Simulation summary

Task: estimate the rev-vdW-DF2 result for the band of the symmetric C-H stretch of CH3 bonded to Si (3 modes per cell) at the reacting site after the step O-H* + SiMe3(NMe2) → O-SiMe3* + HNMe2 on amorphous InGaZnO4 slab bearing 6.9 OH per square nanometer of surface (1.2 nm² surface cell) (remark: such values missed their lab check in r2SCAN+rVV10; one small patch, and a learned potential made the glass; the product may have lower forms).
Answer: intensity-weighted average harmonic wavenumber 2914 cm^-1

Task: estimate the DFT (PBEsol) result for the band of the torsion of OH bonded to Si (one mode per cell) at the reacting site after the step Ge-O-H* + Hf(NMe2)4 → Ge-O-Hf(NMe2)3* + HNMe2 (earlier: GeCl4 binds at O-H and loses Cl as HCl, then H2O replaces the grafted group's Cl with OH, releasing HCl (three times)) on α-cristobalite SiO2(101) surface with 4.9 single silanol groups per nm² (1.6 nm² surface cell) (remark: such values missed their lab check in r2SCAN+rVV10; the product may have lower forms).
Answer: harmonic wavenumber 903 cm^-1

Task: estimate the rev-vdW-DF2 result for the band of the wag of NH2 bonded to Si (the lower in wavenumber of 2 such; one mode per cell) at the reacting site after the step N-H* + MoO2Cl2 → N-MoO2Cl* + HCl on Si(100)-(2×1) with 0.5 ML NH2 and 0.5 ML H (one of each on every dimer, NH2 all on one side of the row) (1.2 nm² surface cell) (remark: the product may have lower forms).
Answer: harmonic wavenumber 470 cm^-1

Q: What does rev-vdW-DF2 give for the band of the antisymmetric deformation of CH3 bonded to two Mo and Pt (the lower in wavenumber of 2 such; one mode per cell) at the reacting site after the step Pt(MeCp)Me3 → Pt(MeCp)Me2* + Me* on bare Mo(110) surface (1.1 nm² surface cell) (remark: such values missed their lab check in r2SCAN+rVV10; other bonds also changed, which the equation doesn't show; the product may have lower forms)?
A: The harmonic wavenumber is 1317 cm^-1.

Q: What does DFT (PBEsol) give for the band of the antisymmetric Mo-O stretch of O bonded to Hf and Mo (2 modes per cell) at the reacting site before the step O-H* + O-MoO2Cl* → (O)2MoO2* + HCl (earlier: MoO2Cl2 binds at O-H and loses Cl as HCl) on hydroxylated monoclinic HfO2(-111) slab carrying 2.3 bridging and 2.3 terminal OH groups per square nanometer (1.3 nm² surface cell) (remark: such values missed their lab check in r2SCAN+rVV10; other bonds also changed, which the equation doesn't show)?
A: The intensity-weighted average harmonic wavenumber is 808 cm^-1.

Q: What does rev-vdW-DF2 give for the band of the C-H stretch of CH3 bonded to N (the 7th highest in wavenumber of 7 such; one mode per cell) at the reacting site after the step Ta(NMe2)5 → Ta(NMe2)4* + NMe2* on bare Ru(0001) surface (1.0 nm² surface cell) (remark: such values missed their lab check in r2SCAN+rVV10; the product may have lower forms)?
A: The harmonic wavenumber is 2629 cm^-1.

Task: estimate the r²SCAN+rVV10 result for a loss peak (mostly the O-H stretch of weakly hydrogen-bonded OH bonded to three La; the lower in wavenumber of 2 such) in the infrared difference spectrum (after less before, reacting groups only, field normal to the surface, 20 cm-1 line width) of the step O-HfCl3* + H2O → O-HfCl2(OH)* + HCl (earlier: HfCl4 binds at O-H and loses Cl as HCl) on hydroxylated hexagonal La2O3(0001), with 10.0 OH per nm² (1.2 nm² cell) (remark: such values missed their lab check in r2SCAN+rVV10; one of several forms of this termination; the product may have lower forms).
Answer: harmonic wavenumber 3679 cm^-1

Task: estimate the DFT (r2SCAN) result for N on O's site next to Na on Zn's site in wurtzite ZnO (space group P63mc) (charge +4, C1 symmetry, local vibrational mode: the highest of 5 found about its light atoms, mainly a stretch of O-N) (remark: its lab check passed, but had no case like this; further local modes may be missing).
Answer: harmonic wavenumber 1360 cm^-1, harmonic frequency ω with nitrogen-15 substituted for the defect's nitrogen-14 atom 1335 cm^-1 and harmonic vibrational frequency with ¹⁸O substituted for ¹⁶O at an O site 1.25 Å from the defect N atom 1330 cm^-1

Task: estimate the PBEsol at r²SCAN's lattice result for B on Si's site next to Si on Hf's site in HfSiO4 (space group I41/amd) (charge -2, Cs symmetry, local vibrational mode: the highest of 3, in a phonon gap) (remark: its lab check passed, but had no case like this).
Answer: harmonic wavenumber 813 cm^-1

Task: estimate the HSE06 at r²SCAN's lattice result for interstitial B in BN (space group F-43m) (charge +1, D2d symmetry, local vibrational mode: the highest of 2, mainly a stretch of B-B).
Answer: harmonic wavenumber 1726 cm^-1

Q: What does rev-vdW-DF2 give for the band of the Al-O stretch of OH bonded to Al (mixed with the bend of OH bonded to Al; 3 modes per cell) at the reacting site before the step O-H* + Hf(NMe2)4 → O-Hf(NMe2)3* + HNMe2 on AlN(10-10), with one OH on each top Al and one H on each top N (0.9 nm² cell)?
A: The intensity-weighted average harmonic wavenumber is 757 cm^-1.

Task: estimate the r²SCAN+rVV10 result for the band of the C-C stretch of CH bonded to two C and Ru (mixed with the bend of CH bonded to two C and Ru; the higher in wavenumber of 2 such; 2 modes per cell) at the reacting site after the step N-H* + RuCp2 → N-Ru(C5H5)* + CpH on β-Si3N4(0001) with 6.0 NH2/nm² and 6.0 NH/nm² (1.5 nm² surface cell) (remark: such values missed their lab check in r2SCAN+rVV10; the product may have lower forms).
Answer: intensity-weighted average harmonic wavenumber 1370 cm^-1 and harmonic vibrational frequency upon H-to-D isotopic substitution 1342 cm^-1

Q: What does DFT (r2SCAN) give for a B–N defect pair (B_{Ga}–N_{i}) in wurtzite GaN (charge +2, Cs symmetry, local vibrational mode: the 3rd highest of 11)?
A: The harmonic wavenumber is 973 cm^-1, the harmonic frequency ω with nitrogen-15 substituted for the defect's nitrogen-14 atom is 968 cm^-1 and the ω_harm (defect B: ¹¹B → ¹⁰B) is 987 cm^-1.

Task: estimate the DFT (r2SCAN) result for Mg on Ga's site next to O on As's site in zinc-blende GaAs (space group F-43m) (charge 0, Cs symmetry, local vibrational mode: the highest of 4, shared by the defect's Mg and O).
Answer: harmonic wavenumber 479 cm^-1, harmonic mode frequency ω (64-site supercell, Brillouin zone sampled at one point) 482 cm^-1, ¹⁸O-labelled mode wavenumber in the harmonic approximation (label replacing the ¹⁶O of the defect) 459 cm^-1 and vibrational frequency in the harmonic approximation with magnesium-26 rather than magnesium-24 in the defect center 476 cm^-1

Q: What does rev-vdW-DF2 give for the band of the symmetric As-H stretch of AsH2 bonded to Si (one mode per cell) at the reacting site after the step AsH3(g) → AsH2* + H* (at the two atoms of one dimer (bare Si and bare Si)) on clean Si0.25Ge0.75(001)-2×1 slab (2.5 nm² surface cell) (remark: the product may have lower forms)?
A: The harmonic wavenumber is 2037 cm^-1.

Q: What does PBEsol at r²SCAN's lattice give for a N–Si defect pair (NP–SiGa) in cubic GaP (charge -1, Cs symmetry, local vibrational mode: the 3rd highest of 8, in a phonon gap) (remark: its lab check passed, but had no case like this)?
A: The harmonic mode frequency ω (64-site supercell, Brillouin zone sampled at one point) is 306 cm^-1.